| Formula | Symmetry | System | Method | Remark | Result |
|---|---|---|---|---|---|
| CuAu-I ordered In0.5Ga0.5As | P-4m2 | silicon dopant on a gallium site (SiGa), In and Ga in alternate (001) planes (the real alloy is mostly random), charge +1, atom: As with 1 Si at 2.40 Å, 1 Ga at 2.53 Å and 2 In at 2.66 Å, 2.4 Å from the defect | r2SCAN ΔSCF | such values missed their lab check; one k-point can split like atoms by about 0.3 eV | As 3d core-level binding energy shift from the defect-free crystal 0.52 eV; initial-state contribution to the As 3d core-level shift relative to the perfect crystal 0.52 eV; ΔE_B(As 3d) due to final-state effects (vs. the pristine host) 0.00 eV |
| Sn:HfO2 in the antipolar Pbca phase, 18.8 cation% Sn | - | zero stress, one Hf26Sn6O64 special quasirandom structure (SQS) | r2SCAN+rVV10 | - | mean net Bader charge of Sn 2.60 e; mean net Bader charge of Hf 2.73 e; mean net Bader charge of O -1.35 e |
| amorphous Al2O3 | - | reaction Al-O + H2O → Al-OH + H-O of one molecule with one Al-O bond, at one 1.72 Å bond picked for a low transition state, with the attacked Al bonded to 4 O, and the leaving O to 3 Al at angles of 127° and 148° to the bond | PBE0-D3(BJ) on r2SCAN+rVV10 geometries | a learned potential made the glass; the attacked bond doesn't fully break | calculated band gap E_g of the simulation cell (Γ point, product) 6.43 eV |
| interstitial Mo in amorphous AlN | - | ground-state site in each structural model, averaged over models | PBEsol on r2SCAN geometries | not checked against measurements; a learned potential made the glass; charge or spin leaves the guest in some cells | E(0/+) - E_VBM 1.45 eV |
| N on Te's site in free-standing monolayer 2H-MoTe2 | - | - | hybrid DFT (HSE06) | not checked against measurements | defect formation energy in the neutral charge state, with chemical potentials set by N2 gas and solid Te 1.27 eV |
| fcc Rh(100) capped with a thin melt-quenched TiN layer | - | overlayer of 43 atoms/nm², configurational average (n = 2), 116 Å² surface supercell | PBEsol + Boltzmann transport | the same calculation in r2SCAN missed its lab check; a learned potential made the layer; so thin a layer can crystallize, which makes the result depend on the cell | non-specularity 1 − p of electron scattering (0 if specular) 0.749; one surface's contribution to (ρ − ρ_0)d in a thick film 5.02 μΩ cm nm |
| thermal ALD of CuAl2 on Al-terminated θ-CuAl2(001) from Cu(hfac)(vtms), then AlI3, then H2 | - | doses: 10 Pa for 2 s then 100 Pa for 10 s then 100 Pa for 10 s, with 5 s purges, hfac: hexafluoroacetylacetonate, vtms: vinyltrimethylsilane, SiC5H12 | a mean-field microkinetic model on rev-vdW-DF2 (worse than guessing on published processes) | this model missed its lab check; the model has no sink for the precursor's carbon, so any that stays limits growth; saturation is unsure, as dense layers rebuild the surface; no growth of CuAl2; that may be false, as this functional puts deposition too far uphill | net Al loading per cycle at T = 400 °C 0.00 atoms/nm²; net Cu loading per cycle at T = 400 °C 0.00 atoms/nm² |
| (0001) face of wurtzite-structure ZnO after hydroxylation, carrying 5.6 OH bridges per nm² | - | surface O atom (bonded to H and 2 Zn; donating an H bond to O; 0.2 Å above the adsorbate-free surface's top heavy atom; one of 2 alike) beside the adsorbed product of the step OH* + MeSO3H → O3SMe* + H2O, surface concentration Γ = 0.92 nm⁻² | PBEsol ΔSCF on r2SCAN+rVV10 geometries | its lab check passed, but had no case like this; the slab has an unscreened polarization field; the slab's own field lowers the top's lines by roughly 0.2 eV against the substrate's; the product may have lower forms | O 1s XPS binding energy referred to the vacuum level of the surface before adsorption and calibrated to a single measured peak 533.96 eV; ΔBE(O 1s) vs. the substrate peak 0.43 eV |
| reduced-density amorphous InGaZnO4 (ρ = 4.75 g cm⁻³) | - | O atom (bonded to 1 In, 1 Ga and 1 Zn at 1.86 to 2.09 Å), non-defective cell, melt-quench realization 8 | DFT (r2SCAN) | such values missed their lab check; a learned potential made the glass | NQCC C_Q for ¹⁷O 5.12 MHz; asymmetry parameter of the nuclear quadrupole interaction 0.53 |
| a-InGaZnO (In:Ga:Zn = 1:3:2) | - | O atom (neighbours Ga at 1.87 Å (which has 4 O), Ga at 1.88 Å (4 O), Ga at 2.04 Å (5 O)), pristine, quenched model 2, 1 eV broadening, energies calibrated against the measured ZnO peak | r2SCAN with half a core hole | not checked against measurements; a learned potential made the glass | cross section at the 1st of 2 maxima in the O K-edge NEXAFS spectrum 1.48 Mb; O K-edge XANES peak height (absolute cross section, 2nd of 2 peaks) 0.60 Mb |
| Σ13 (0001) twist grain boundary in hcp Ru | - | - | DFT-PBEsol | the same calculation in r2SCAN missed its lab check | grain boundary formation energy 1.206 J/m2 |
| OH-terminated amorphous SiO2 (4.1 OH nm⁻²) | - | reaction O-H* + SiH(NMe2)3 → O-SiH(NMe2)2* + HNMe2 (SiH(NMe2)3 = tris(dimethylamino)silane) at a full inhibitor layer of (dimethylamino)trimethylsilane (bound by SiMe3(NMe2) + H* → SiC3H9* + C2H7N; 2.8 per nm²), less one molecule per cell,, in-plane cell area 1.45 nm² | r2SCAN+rVV10 | not checked against measurements; one patch of a glass that a learned potential made; the by-product is still bonded; the slab has a lower form | E(intermediate with bound byproduct) − E(separated reactants) -0.05 eV |
| gas-phase reaction AlH2(EtCp) → AlH + cyclo[C(CH2CH3)CHCH2CHCH] | - | - | r2SCAN+rVV10//PBE0-D3(BJ) | the same calculation in ωB97M-V missed its lab check | reaction enthalpy at 298 K 232.4 kJ/mol |
| 4H-carborundum | - | vacancy on the carbon sublattice (VC), k configuration on the C sublattice, M(q = +2) = 0 μ_B, M(q = +1) = 1 μ_B | HISS | the carrier changes its orbital on the way; from an extrapolated curve; such barriers missed their lab check, and real ones can be far lower | classical electron trapping barrier from configuration-coordinate potential energy curves, defect charge +2 before capture 0.49 eV |
| gas-phase reaction MoCl5(thf) → MoCl5 + THF | - | thf: tetrahydrofuran | r2SCAN-D4//PBE0-D3(BJ) | this method missed its lab check | bond dissociation enthalpy (BDE) at 298 K 83.5 kJ/mol |
| chlorinated (-111)-oriented slab of monoclinic HfO2 with 9.2 × 10¹⁴ chlorine atoms per cm² | - | reaction Hf(hfac)4* → Hf vacancy + Hf(hfac)4(g) at a top Hf atom (originally bonded to 4 O and 3 Cl), 1.31 nm² slab cell | ωB97M-V//r2SCAN+rVV10 | not checked against measurements; crowded by its periodic images; includes the strain of a crowded layer; may include a rearrangement of the surface | energy required for desorption of the etch product 1.82 eV |
| Li13Sn5 | P-3m1 | r2SCAN structure | hybrid DFT (HSE06) | - | mean Fermi velocity v_F 8.77 ×10⁵ m/s |
| Ce-doped t-HfO2 (P42/nmc, 12.5% Ce on cation sites) | - | lattice-matched to the polar phase's (111) plane under +2% biaxial strain, own minimum-energy orientation, cation disorder from a single Hf28Ce4O64 SQS | DFT (r2SCAN) | not checked against measurements; the tetragonal cell is distorted, and is tetragonal only on average | calculated bandgap (counting any defect levels) 2.3 eV |
| initially bare Si0.5Ge0.5(100), with buckled dimers (p(2×2)), after adsorbing 4.9 Br per nm² | - | reaction HBr(g) → Br(surface) + 1/2 H2(g), 1.23 nm² slab cell | r2SCAN+rVV10 | this method missed its lab check on metals; one random arrangement of the alloy | integral reaction energy at this coverage, averaged from zero coverage -1.69 eV |
| clean Si(001)-(2×1) capped with a single atomic layer of Ge | - | reaction C (second layer) + Ge (top layer) → C (top layer) + Ge (second layer) (direct exchange between the top two layers; the two bonded atoms swap places directly, with no adatom or vacancy to help), in-plane supercell area 2.36 nm² | transition-state theory on rev-vdW-DF2//r2SCAN+rVV10 | not checked against measurements | log k (base 10, s⁻¹), 400 °C -2.4; log k (base 10, s⁻¹), 600 °C 1.3; log k (base 10, s⁻¹), 800 °C 3.7; log k (base 10, s⁻¹), 1000 °C 5.3 |
| SiH3* on Br-precovered Mo(110), 6.2 Br nm⁻² | - | slab cell with a surface area of 1.12 nm² | rev-vdW-DF2 | an adsorbed state may be short-lived | net Bader charge of the adsorbate -0.39 e; ΔΦ (after minus before adsorption) 0.07 eV; ω_max of the adsorbate (harmonic) 2109 cm⁻¹ |
| second transition structure in the reaction where H3PO4 cleaves the Si–N bond of Si(NH2)3–N(SiH3)2 (a molecular model of silicon nitride) in water | - | 3 further explicit waters, etchant at 1 mol/L, associative path; at this point: 2 H transfers | B3LYP-D4/C-PCM | - | Si(central)–N(leaving) bond length 1.761 angstrom; magnitude of the imaginary wavenumber 615 cm⁻¹ |
| Al3Ti (titanium trialuminide) | I4/mmm | aluminum interstitial (Al_i), tetragonal D0_22-ordered, space group I4/mmm (No. 139) | DFT-PBEsol | not checked against measurements | effective formation energy at 300 °C and exact stoichiometry 2.33 eV |
| gaseous SnCl2I⁻ | - | singlet, anion of: dichloroiodotin | ωB97X-D3(BJ) | - | charge on the Sn atom from Hirshfeld population analysis (HPA) 0.14 e; Hirshfeld charge per Cl atom -0.38 e; charge on the I atom from Hirshfeld population analysis (HPA) -0.38 e |